According to PBEsol on rescaled r2SCAN geometries, a free-standing 0.47 nm diameter [2-1-10] nanowire of Ta2N (P-3m1) (4 atoms per repeat, as Ta2N2, 300 K, current along the wire) (remark: not checked against measurements) has a ballistic conductance (Fermi level shifted by -0.2 eV) of 1.99 G₀, a ballistic conductance (Fermi level shifted by -0.1 eV) of 1.95 G₀, a ballistic conductance (Fermi level shifted by +0.1 eV) of 1.25 G₀ and a ballistic conductance (Fermi level shifted by +0.2 eV) of 1.95 G₀.